Calculated properties

TiFe3PtNi (space group Amm2) was studied in MACE-MPA-0 (machine-learned potential), where its volume per atom equals 13.0 Å3/atom.
Within SCAN+rVV10, L10 FePd (space group P4/mmm, #123) (FM configuration) is found to have a volume per atom of 13.4 Å3/atom.